crystal; symmetry; method; largest atomic spin magnetic moment [μB]
Ba₂IrInO₆ (barium iridium indium oxide); C2/m, no. 12; DFT (r2SCAN); 1.117